According to PBEsol, ordered PdNiGe0.5Si1.5 (space group Pm) ((001) biaxial strain, ε = +1.5%) has a maximum first-shell bond length around germanium of 2.525 Å and a strain component in the direction normal to (001) of -1.659 %.
At the PBE level, NiHfGe2Si2 (space group F222) (pressure: 1.5 GPa) shows a maximum first-shell bond length around germanium of 2.850 Å and a (V − V0)/V0 of -1.264 %.
At the PBEsol level, MoW2Ge2Si4 (space group Cm) ([010] axis strained uniaxially by -3%) shows a maximum first-shell bond length around germanium of 2.700 Å and an average lateral strain of 0.670 %.
According to PBE, Ni3PtGe4 (space group Pm) ((001) biaxial strain, ε = +4.5%) has a maximum first-shell bond length around germanium of 2.992 Å and a strain component in the direction normal to (001) of -5.079 %.
According to PBE, Co2Si-type dinickel germanide has a maximum first-shell bond length around germanium of 2.812 Å.
According to PBE, ordered Sn1.5Ge2.5C (space group Imm2) ((001) biaxial strain, ε = -1.5%) has a maximum first-shell bond length around germanium of 2.625 Å and a strain component in the direction normal to (001) of 1.324 %.
According to PBE, NiRuGeSi (space group P21/m) ((010) biaxial strain, ε = +3%) has a maximum first-shell bond length around germanium of 3.004 Å and a strain component in the direction normal to (010) of -2.978 %.
According to PBE, Li2Al2SiGe3O12 (space group P1) (-1.6% uniaxial strain along [100]) has a maximum first-shell bond length around germanium of 1.790 Å and an average lateral strain of 0.491 %.